{"compound": "NaPuCl4", "space_group": "P4/mmm", "method": "r2SCAN+U", "abs(m_spin) on Pu (SOC) [μB]": 4.63, "net spin moment μS from a spin-orbit calculation [μB per formula unit]": 4.85}
{"compound": "MnMg5Sb4", "space_group": "#156", "method": "r2SCAN+rVV10", "abs(m_spin) on Mn (SOC) [μB]": 4.28}
{"compound": "TlBa2Cu2CmO7", "space_group": "#25", "method": "r²SCAN", "abs(m_spin) on Cu (SOC) [μB]": 0.47, "magnitude of the Cm spin magnetic moment with spin-orbit coupling [μB]": 6.27}
{"compound": "Sn4NiCoY2", "space_group": "#6", "method": "r²SCAN", "abs(m_spin) on Co (SOC) [μB]": 1.20}